Simulation summary

formula, case, theory, remark, result
"OH- and H-passivated Si(100)-2×1 (one of each per dimer, OH lining one side of the row and H the other)", "Cl atom (bonded to Al; one of 2 alike) of intact adsorbed AlMeCl2, coverage 0.85 × 10¹⁴ cm⁻²", PBEsol ΔSCF on r²SCAN+rVV10 geometries, "not checked against measurements; the surface is metastable, as it has a lower form", core-level Cl 2p3/2 binding-energy shift (relative to Cl bonded to Al in gaseous AlMeCl2) -2.64 eV
pristine am-HfO2 surface, "Cl atom (bonded to Hf of the surface) of reacted SiMe3Cl (split into C3H9Si (on O) and Cl (on Hf)), coverage 0.84 × 10¹⁴ cm⁻²", r²SCAN ΔSCF on r²SCAN+rVV10 geometries, "not checked against measurements; one small patch, and a learned potential made the glass; other products may be lower", core-level shift (CLS) of Cl 2p3/2 with respect to Cl bound to Si in the free chlorotrimethylsilane molecule -1.75 eV; initial-state part of the Cl 2p3/2 shift (relative to Cl bonded to Si in gaseous SiMe3Cl) -0.29 eV; final-state (screening) part of the Cl 2p3/2 shift (relative to Cl bonded to Si in gaseous SiMe3Cl) -1.46 eV
bare (010) β-Ga2O3, "Cl atom (in BCl2; bonded to B, and to Ga of the surface) of reacted BCl3 (split into BCl2 (on Ga and O) and Cl (on Ga)), coverage 0.73 × 10¹⁴ cm⁻²", r²SCAN ΔSCF on r²SCAN+rVV10 geometries, "not checked against measurements; the surface is metastable, as it has a lower form; other products may be lower", Cl 2p3/2 binding energy shift relative to Cl bonded to B in gas-phase BCl3 -1.09 eV; initial-state contribution to the Cl 2p3/2 core-level shift relative to Cl bonded to B in gas-phase BCl3 0.59 eV; final-state component ΔE_final of the Cl 2p3/2 shift from Cl bonded to B in BCl3 gas -1.68 eV